DFT results

| formula | symmetry | system | method | remark | highest phonon wavenumber at q = 0 (without LO–TO splitting) [cm^-1] |
|---|---|---|---|---|---|
| orthorhombic K2Na2TiTe4 | C222 | -2% (100) biaxial strain | PBEsol | without LO-TO splitting | 288 |